DFT results

Within r2SCAN, a Zn atom (bonded to 3 O; to 4 O without the defect; 1.98 Å from the defect) at an O vacancy (charge 0; the missing O was bonded to 2 In and 2 Zn; nearest metals In at 1.4 Å, Zn at 2.0 Å, Zn at 2.0 Å, Zn at 3.3 Å and Ga at 3.3 Å) in a-InGaZnO4 obtained at a quenching rate of 270 K ps⁻¹ (remark: such values missed their lab check; a learned potential made the glass; the structure isn't a minimum in HSE06; includes a lasting rearrangement of the glass; the sign means little, as η is near 1) is found to have a ⁶⁷Zn quadrupole coupling C_Q (eQV_zz/h) of 18.4 MHz and an EFG asymmetry parameter η of 0.94.